First-principles data

| Compound | Symmetry | Case | Theory | Result |
|---|---|---|---|---|
| BaSr3S4 | P4/mmm | neutral Sr vacancy (site 1 of 2), 32-atom cell, from the pure elements | PBEsol | formation energy 7.60 eV |
| Al4CN3Ti8 | P-3m1 | O dopant on a N site (O_N) (site 2 of 2), doped with 11.1% oxygen | optB88-vdW | density of states within about 0.4 eV of the Fermi energy 0.459 states/eV per atom |